Computed values

According to r2SCAN+U, monoclinic Mo15CdMg8O32 (Cm, #8) has a rigidity modulus of 45 GPa and an elastic modulus (E) of 123 GPa. According to r²SCAN, MgCdAs4 (F222) has a D_calc of 4.87 g/cm³, an energy relative to the most stable decomposition products of 25 meV atom⁻¹ and a cohesive energy per atom of 2.66 eV per atom. According to r²SCAN, orthorhombic PtPd2Zr (Cmcm, #63) has a rigidity modulus of 92 GPa and an elastic modulus (E) of 241 GPa. At the r²SCAN level, monoclinic ZnW7 (C2/m, #12) shows a formation energy of 0.03 eV per atom. According to r2SCAN+U, triclinic VAl3O6 (P-1, #2) has a formation energy of -3.15 eV per atom. According to r2SCAN+rVV10, LiMoIn26P26 (R3m) has a rigidity modulus of 32 GPa and an elastic modulus (E) of 83 GPa. At the r²SCAN level, the (0001) surface of Pt2CuSn4 (R-3m) shows a surface energy σ of 0.74 J/m^2. At the r2SCAN+rVV10 level, the (10-14) surface of NaNdSe2 (R-3m) (remark: 4f levels left out) shows an E_vac − E_VBM of 5.18 eV.